1. h-BN, complex of a vacant N site and a H interstitial defect, at the measured lattice, charge -1, spin 1/2, about Cs symmetry, nucleus: B with 3 N at 1.44 to 1.47 Å, 2.67 Å from the atom with the most spin, mean of 2 alike: PBEsol on HSE06 geometries isotropic ¹¹B hyperfine coupling constant 1.61 MHz, axial part b of the boron-11 hyperfine tensor (where A∥ = a + 2b) 1.06 MHz, e²qQ/h for ¹¹B 3.29 MHz, Voronoi spin population of the atom 0.017 electrons